Simulation summary

crystal, system, method, remark, unit-cell parameter a [Å], b [Å], c-axis lattice parameter [Å]
polar orthorhombic (Pca21) ZrO2 with Fe on 18.8% of the cation sites and compensating vacancies on 4.69% of the O sites, "stress-free, one quasi-random Zr26Fe6O61 cell", DFT-HSE06, not checked against measurements, 5.257, 5.026, 5.073